r²SCAN+rVV10 run on Br2Cl4K2Se [I4/mmm] finished: Se–Cl nearest-neighbor distance = 2.41 Å, Se–Br nearest-neighbor distance = 2.57 Å, K–Br nearest-neighbor distance = 3.51 Å